Computed values

With ωB97X-D3(BJ), we obtain for gaseous B(CH2SiMe3)Cl2 (name: dichloro(trimethylsilylmethyl)borane) a Hirshfeld charge q(B) of 0.16 e, a Hirshfeld charge on the trimethylsilylmethyl ligand of -0.01 e and a per-atom Cl Hirshfeld charge of -0.08 e.
With ωB97X-D3(BJ), we obtain for gaseous BHMe (name: hydrido(methyl)boron) a Hirshfeld charge q(B) of 0.10 e, a Hirshfeld partial charge on the terminal hydrogen bound to the central boron of -0.06 e, a Hirshfeld fragment charge of the CH3 ligand of -0.04 e, a Hirshfeld spin density on B of 0.80, a Hirshfeld spin population on the terminal H atom bonded to the central B of 0.07 and a methyl Hirshfeld spin population of 0.13.
Calculations on gaseous B(vinyl)2⁺ (singlet, cation of: divinylboron) with ωB97X-D3(BJ) yield a Hirshfeld charge q(B) of 0.44 e and a Hirshfeld charge on each vinyl ligand of 0.28 e.
Calculations on gaseous BCl2(OPh)⁺ (doublet, cation of: dichloro(phenoxy)borane) with ωB97X-D3(BJ) yield a Hirshfeld charge q(B) of 0.25 e, a minimum Hirshfeld charge on a single Cl atom of 0.01 e, a Hirshfeld charge of the most positive chlorine atom of 0.03 e, a Hirshfeld charge on the phenoxo ligand of 0.72 e, a Hirshfeld spin density on B of 0.01 and a Hirshfeld ρ$_{s}$ per Cl atom of 0.01.
Calculations on gaseous BMe(OMe)⁺ (singlet, cation of: methoxo(methyl)boron) with ωB97X-D3(BJ) yield a Hirshfeld charge q(B) of 0.52 e, a Hirshfeld fragment charge of the CH3 ligand of 0.21 e and a Hirshfeld (stockholder) charge of coordinated methoxide of 0.27 e.
With ωB97X-D3(BJ), we obtain for gaseous B(NH3) (name: ammineboron) (remark: the neutral has a lower form) a Hirshfeld charge q(B) of -0.35 e, a net Hirshfeld charge on coordinated NH₃ of 0.35 e, a Hirshfeld spin density on B of 0.87 and a Hirshfeld spin population of the ammine ligand of 0.13.
With ωB97X-D3(BJ), we obtain for gaseous BCl(OH)2 (name: chlorodihydroxyborane) a Hirshfeld charge q(B) of 0.27 e, a Hirshfeld charge q(Cl) of -0.13 e and a partial charge per OH ligand by Hirshfeld partitioning of -0.07 e.
With ωB97X-D3(BJ), we obtain for gaseous BCl(OH2)⁻ (doublet, anion of: aquachloroboron) (remark: the ion is at best metastable) a Hirshfeld charge q(B) of -0.47 e, a Hirshfeld charge q(Cl) of -0.32 e, a Hirshfeld charge on the aqua ligand of -0.21 e, a Hirshfeld spin density on B of 0.78, a Hirshfeld spin density on Cl of 0.14 and a Hirshfeld spin population on the aqua ligand of 0.08.
With ωB97X-D3(BJ), we obtain for gaseous BCl2(O2CH) (name: dichloro(formato)borane) a Hirshfeld charge q(B) of 0.23 e, a per-atom Cl Hirshfeld charge of -0.06 e and a Hirshfeld charge on the formato ligand of -0.12 e.
With ωB97X-D3(BJ), we obtain for gaseous BH(NEtMe) (name: (ethylmethylamido)hydridoboron) a Hirshfeld charge q(B) of 0.02 e, a Hirshfeld partial charge on the terminal hydrogen bound to the central boron of -0.06 e, a net Hirshfeld charge on the ethylmethylamide ligand of 0.04 e, a Hirshfeld spin density on B of 0.80, a Hirshfeld spin population on the terminal H atom bonded to the central B of 0.07 and a spin population on the NMeEt fragment from Hirshfeld analysis of 0.13.
Calculations on gaseous B(SH)2 (name: bis(sulfanyl)boron) with ωB97X-D3(BJ) yield a Hirshfeld charge q(B) of -0.01 e, a Hirshfeld charge of each hydrosulphide ligand of 0.00 e, a Hirshfeld spin density on B of 0.71 and a Hirshfeld spin population on each sulfanyl ligand of 0.14.
Calculations on gaseous BMe3(NCMe)⁻ (doublet, anion of: (acetonitrile)trimethylboron) with ωB97X-D3(BJ) yield a Hirshfeld charge q(B) of 0.04 e, a net charge on each methyl ligand from Hirshfeld population analysis of -0.22 e, a Hirshfeld charge on the acetonitrile ligand of -0.37 e, a Hirshfeld spin density on B of 0.04, a Hirshfeld fragment spin population per methyl ligand of 0.03 and a Hirshfeld spin population on the acetonitrile ligand of 0.92.
With ωB97X-D3(BJ), we obtain for gaseous BS (name: boron monosulfide) a Hirshfeld charge q(B) of 0.14 e, a Hirshfeld charge q(S) of -0.14 e, a Hirshfeld spin density on B of 0.94 and a Hirshfeld spin density on S of 0.06.
With ωB97X-D3(BJ), we obtain for gaseous BH(OH) (name: hydrido(hydroxo)boron) a Hirshfeld charge q(B) of 0.10 e, a Hirshfeld partial charge on the terminal hydrogen bound to the central boron of -0.05 e, a Hirshfeld partial charge of the OH fragment of -0.05 e, a Hirshfeld spin density on B of 0.79, a Hirshfeld spin population on the terminal H atom bonded to the central B of 0.09 and a Hirshfeld fragment spin population ρ$_{spin}$ of the hydroxo ligand of 0.12.
With ωB97X-D3(BJ), we obtain for gaseous B(vinyl)2 (name: divinylboron) a Hirshfeld charge q(B) of 0.22 e, a Hirshfeld charge on each vinyl ligand of -0.11 e, a Hirshfeld spin density on B of 0.35 and a Hirshfeld spin population on each vinyl ligand of 0.33.
With ωB97X-D3(BJ), we obtain for gaseous BBr3(py)⁻ (doublet, anion of: tribromo(pyridine)boron) a Hirshfeld charge q(B) of 0.07 e, a minimum Hirshfeld charge on a single Br atom of -0.24 e, a Hirshfeld charge of the most positive bromine atom of -0.20 e, a Hirshfeld charge on the pyridine ligand of -0.39 e, a Hirshfeld spin density on B of 0.02 and a least positive Hirshfeld spin population of any bromine atom of 0.00.
Calculations on gaseous B(SiH3)Cl2 (name: dichloro(silyl)borane) with ωB97X-D3(BJ) yield a Hirshfeld charge q(B) of 0.07 e, a net charge on the silyl ligand from Hirshfeld analysis of 0.03 e and a per-atom Cl Hirshfeld charge of -0.05 e.
Calculations on gaseous BH(NMe2)⁻ (singlet, anion of: (dimethylamido)hydridoboron) with ωB97X-D3(BJ) (remark: the ion is at best metastable) yield a Hirshfeld charge q(B) of -0.51 e, a Hirshfeld partial charge on the terminal hydrogen bound to the central boron of -0.15 e and a Hirshfeld (stockholder) charge on the dimethylamido moiety of -0.34 e.
With ωB97X-D3(BJ), we obtain for gaseous BH(PH3) (name: hydrido(phosphine)boron) a Hirshfeld charge q(B) of -0.18 e, a Hirshfeld partial charge on the terminal hydrogen bound to the central boron of -0.06 e, a sum of Hirshfeld atomic charges over the phosphine ligand of 0.24 e, a Hirshfeld spin density on B of 1.31, a Hirshfeld spin population on the terminal H atom bonded to the central B of 0.08 and a phosphine ligand Hirshfeld spin population of 0.61.
Calculations on gaseous BMe(OEt)⁺ (singlet, cation of: ethoxo(methyl)boron) with ωB97X-D3(BJ) yield a Hirshfeld charge q(B) of 0.51 e, a Hirshfeld fragment charge of the CH3 ligand of 0.20 e and a Hirshfeld charge of the OEt ligand of 0.29 e.
Calculations on gaseous BBr3(OMe2)⁺ (doublet, cation of: tribromo(dimethyl ether)boron) with ωB97X-D3(BJ) yield a Hirshfeld charge q(B) of 0.09 e, a minimum Hirshfeld charge on a single Br atom of -0.01 e, a Hirshfeld charge of the most positive bromine atom of 0.19 e, a Hirshfeld charge on the dimethyl ether ligand of 0.53 e, a Hirshfeld spin density on B of 0.02 and a least positive Hirshfeld spin population of any bromine atom of 0.00.
With ωB97X-D3(BJ), we obtain for gaseous BH2(PH3)⁻ (singlet, rearranged, anion of: dihydrido(phosphine)boron) a Hirshfeld charge q(B) of -0.23 e.
Calculations on gaseous BCl2(NCO)⁺ (doublet, cation of: dichloro(isocyanato)borane) with ωB97X-D3(BJ) yield a Hirshfeld charge q(B) of 0.31 e, a per-atom Cl Hirshfeld charge of 0.29 e, a Hirshfeld charge on the isocyanato ligand of 0.11 e, a Hirshfeld spin density on B of 0.02, a Hirshfeld ρ$_{s}$ per Cl atom of 0.49 and a Hirshfeld spin population on the isocyanato ligand of 0.00.
Calculations on gaseous BH3(NH3) (name: amminetrihydridoboron) with ωB97X-D3(BJ) yield a Hirshfeld charge q(B) of -0.09 e, a Hirshfeld charge q per single-atom H ligand on the central B of -0.11 e and a net Hirshfeld charge on coordinated NH₃ of 0.41 e.
Calculations on gaseous BMe2(OCH2CF3) (name: dimethyl(2,2,2-trifluoroethoxy)borane) with ωB97X-D3(BJ) yield a Hirshfeld charge q(B) of 0.23 e, a lowest Hirshfeld charge on a single methyl ligand of -0.07 e, a highest Hirshfeld charge on any one methyl ligand of -0.06 e and a Hirshfeld charge on the 2,2,2-trifluoroethoxo ligand of -0.10 e.
Calculations on gaseous BHMe⁺ (singlet, cation of: hydrido(methyl)boron) with ωB97X-D3(BJ) yield a Hirshfeld charge q(B) of 0.63 e, a Hirshfeld partial charge on the terminal hydrogen bound to the central boron of 0.08 e and a Hirshfeld fragment charge of the CH3 ligand of 0.29 e.
With ωB97X-D3(BJ), we obtain for gaseous BCl3(NMe3) (name: trichloro(trimethylamine)boron) a Hirshfeld charge q(B) of 0.08 e, a per-atom Cl Hirshfeld charge of -0.16 e and a Hirshfeld charge on the trimethylamine ligand of 0.39 e.
With ωB97X-D3(BJ), we obtain for gaseous BBr3(CO)⁺ (doublet, cation of: tribromo(carbonyl)boron) a Hirshfeld charge q(B) of 0.06 e, a minimum Hirshfeld charge on a single Br atom of 0.07 e, a Hirshfeld charge of the most positive bromine atom of 0.25 e, a sum of Hirshfeld atomic charges over the CO ligand of 0.37 e, a Hirshfeld spin density on B of 0.02 and a least positive Hirshfeld spin population of any bromine atom of 0.00.
Calculations on gaseous BMeBr⁻ (singlet, anion of: bromo(methyl)boron) with ωB97X-D3(BJ) yield a Hirshfeld charge q(B) of -0.35 e, a Hirshfeld fragment charge of the CH3 ligand of -0.26 e and a Hirshfeld charge q(Br) of -0.39 e.
Calculations on gaseous B(PH3) (name: (phosphine)boron) with ωB97X-D3(BJ) (remark: a ground state's spin is unsure) yield a Hirshfeld charge q(B) of -0.23 e, a sum of Hirshfeld atomic charges over the phosphine ligand of 0.23 e, a Hirshfeld spin density on B of 0.69 and a phosphine ligand Hirshfeld spin population of 0.31.
With ωB97X-D3(BJ), we obtain for gaseous BF3(py)⁻ (doublet, anion of: trifluoro(pyridine)boron) a Hirshfeld charge q(B) of 0.22 e, a per-atom F Hirshfeld charge of -0.26 e, a Hirshfeld charge on the pyridine ligand of -0.44 e, a Hirshfeld spin density on B of 0.02, a Hirshfeld ρ$_{s}$ per F atom of 0.00 and a Hirshfeld spin population on the pyridine ligand of 0.97.
With ωB97X-D3(BJ), we obtain for gaseous BCl2(OH2)⁺ (singlet, cation of: aquadichloroboron) a Hirshfeld charge q(B) of 0.28 e, a per-atom Cl Hirshfeld charge of 0.08 e and a Hirshfeld charge on the aqua ligand of 0.55 e.